Relaxed structures from a DFT study of perovskite CaTiO3 with 1 Zn for Ti and 2 Ta for Ti in 8 formula units; lowest arrangement found, stress-free

They can include metastable forms, forms that only their symmetry keeps from distorting, and reference structures, such as a clean host or a free molecule. Many lattices were held, and may come from another functional. Learned potentials proposed many of the starting structures, and made any amorphous part.

A crystal, started in the perovskite structure (8 Ca, 24 O, 2 Ta, 5 Ti and 1 Zn atoms), loosely relaxed in PBEsol with the lattice free:
40
Lattice="7.7324 -0.0091 -0.0935 -0.0092 7.651 0.0024 -0.0934 0.0024 7.6762" pbc="T T T"
O 2.278 1.562 0.005
O 5.424 2.223 0.033
Ca 7.406 3.792 0.025
O 5.464 5.46 -0.029
O 2.25 6.152 -0.009
Ca 3.833 3.808 0.163
O 1.662 3.846 1.441
O 7.698 6.105 1.513
O 5.387 -0.005 1.649
O -0.017 1.599 1.584
Ti 5.858 1.887 1.833
Ti 1.97 1.931 1.924
Ti 5.78 5.74 1.874
Ta 1.901 5.752 1.908
O 6.142 3.869 2.07
O 3.768 2.26 2.216
O 3.822 5.409 2.211
O 2.135 0.026 2.377
Ca -0.002 0.071 3.645
Ca 4.185 0.068 3.707
O 6.075 1.644 3.688
O 1.496 2.3 3.805
O 1.517 5.381 3.827
O 6.06 6.062 3.753
Ca 3.732 3.813 3.979
Ca 7.406 3.787 4.025
O 3.704 1.579 5.343
O 5.466 3.941 5.355
O 3.711 6.114 5.385
O 1.388 0.009 5.502
Ta 1.851 1.944 5.746
Zn 5.715 1.941 5.702
Ti 5.816 5.75 5.733
Ti 1.928 5.788 5.723
O 2.299 3.874 5.988
O 5.932 7.593 6.044
O -0.013 2.306 6.135
O -0.074 5.433 6.114
Ca 4.046 0.072 7.38
Ca 0.02 0.041 7.497

A crystal, started in the perovskite structure (8 Ca, 24 O, 2 Ta, 5 Ti and 1 Zn atoms), relaxed in PBEsol with the lattice free:
40
Lattice="7.7149 0.1018 0.0053 0.1017 7.6876 -0.0082 0.0053 -0.0082 7.6569" pbc="T T T"
Ca 0.322 3.938 0.025
Ca 3.984 4.087 0.008
O 1.629 5.98 0.008
Ca 0.194 0.257 0.074
Ca 4.067 0.276 0.113
O 6.25 7.685 1.503
O 0.128 2.274 1.582
O 2.332 3.892 1.641
O 3.928 6.158 1.582
Ti 1.96 1.963 1.916
Zn 5.811 1.992 1.923
Ti 1.998 5.806 1.869
Ta 5.87 5.831 1.905
O 1.684 7.672 2.194
O 3.78 1.592 2.251
O 5.485 3.986 2.346
O 0.099 5.409 2.25
Ca 7.542 3.72 3.74
Ca 3.719 3.627 3.772
O 2.418 5.592 3.834
Ca 3.685 7.611 3.8
Ca 7.725 7.585 3.819
O 6.28 1.712 3.895
O 1.712 2.292 3.862
O 5.659 6.315 3.856
O 1.627 0.025 5.448
O 3.882 1.638 5.378
O 5.526 3.934 5.357
O 0.111 5.437 5.386
Ti 1.952 1.894 5.733
Ti 1.923 5.713 5.676
Ta 5.817 1.991 5.75
Ti 5.775 5.858 5.751
O 2.317 3.87 6.037
O 0.045 2.241 6.11
O 3.989 6.136 6.091
O 6.24 7.737 6.138
O 2.203 1.602 7.63
O 5.348 2.266 7.605
O 6.099 5.341 7.641

A crystal, started in the perovskite structure (8 Ca, 24 O, 2 Ta, 5 Ti and 1 Zn atoms), relaxed in r2SCAN+rVV10 with the lattice free:
40
Lattice="7.7183 0.0914 0.0031 0.0913 7.693 -0.0079 0.0031 -0.0079 7.6663" pbc="T T T"
Ca 0.304 3.937 0.026
Ca 3.977 4.07 0.013
O 1.63 5.978 0.006
Ca 0.189 0.247 0.07
Ca 4.058 0.263 0.105
O 6.238 7.681 1.511
O 0.123 2.27 1.592
O 3.921 6.155 1.589
O 2.323 3.893 1.651
Ti 1.954 1.953 1.921
Zn 5.809 1.985 1.923
Ti 1.993 5.8 1.88
Ta 5.863 5.829 1.908
O 3.78 1.598 2.247
O 0.089 5.416 2.245
O 1.677 7.675 2.187
O 5.483 3.983 2.333
Ca 7.547 3.718 3.745
Ca 3.719 3.631 3.776
O 2.401 5.597 3.837
Ca 3.687 7.617 3.805
Ca 7.722 7.596 3.818
O 6.261 1.709 3.899
O 1.708 2.277 3.866
O 5.655 6.305 3.856
O 3.88 1.633 5.394
O 5.521 3.928 5.366
O 0.102 5.438 5.4
O 1.624 0.022 5.465
Ti 1.951 1.902 5.744
Ti 1.917 5.725 5.692
Ta 5.816 1.984 5.756
Ti 5.773 5.851 5.757
O 2.312 3.867 6.034
O 0.039 2.242 6.108
O 3.981 6.135 6.089
O 6.23 7.735 6.136
O 2.2 1.613 7.639
O 5.363 2.257 7.611
O 6.089 5.347 7.648

A crystal, started in the perovskite structure (8 Ca, 24 O, 2 Ta, 5 Ti and 1 Zn atoms), relaxed in LDA with the lattice free:
40
Lattice="7.6372 0.1085 0.0047 0.1083 7.611 -0.0106 0.0047 -0.0106 7.5761" pbc="T T T"
Ca 0.335 3.909 0.027
Ca 3.951 4.074 0.002
O 1.608 5.92 -0.005
Ca 0.202 0.26 0.071
Ca 4.037 0.28 0.106
O 3.889 6.105 1.545
O 6.201 7.622 1.469
O 0.123 2.261 1.559
O 2.319 3.851 1.61
Ti 1.939 1.929 1.901
Zn 5.754 1.978 1.899
Ti 1.991 5.734 1.877
Ta 5.815 5.781 1.884
O 3.751 1.572 2.236
O 0.107 5.348 2.23
O 1.668 7.598 2.173
O 5.427 3.947 2.326
Ca 3.681 3.581 3.729
Ca 7.463 3.684 3.698
O 6.227 1.696 3.845
O 1.693 2.27 3.818
O 2.407 5.527 3.782
O 5.601 6.275 3.811
Ca 3.642 7.533 3.765
Ca 7.652 7.507 3.778
O 3.841 1.609 5.317
O 5.461 3.901 5.284
O 0.105 5.373 5.314
O 1.708 7.624 5.372
Ti 1.913 5.696 5.641
Ti 1.942 1.91 5.684
Ta 5.762 1.975 5.69
Ti 5.738 5.798 5.686
O 2.302 3.819 5.975
O 3.942 6.079 6.028
O 0.048 2.224 6.053
O 6.192 7.66 6.081
O 5.282 2.257 7.531
O 2.183 1.566 7.551
O 6.047 5.279 7.55
